bare monoclinic-phase ZrO₂ (1̄11) substrate, surface Zr atom (bonded to 6 O, and to Cl of the adsorbate; 1.3 Å below the adsorbate-free surface's top heavy atom; one of 3 alike) beside reacted SOCl2 (split into ClOS (on O and Zr) and Cl (on Zr)), adsorbed at an areal density of 0.75/nm² | r²SCAN ΔSCF on r²SCAN+rVV10 geometries (remark: its lab check passed, but had no case like this; its calibration, in a metal, may not carry over; other products may be lower; less sure for a transition metal in a compound) | Zr 3d5/2 core ionization energy (relative to the vacuum level of the surface with no adsorbate, calibrated using one experimental peak) 186.80 eV